HSE06 hybrid DFT run on BaGeSi in P2₁3 finished: mixing enthalpy with respect to P4332 BaSi₂ and P4332 BaGe₂ = 12.09 meV per atom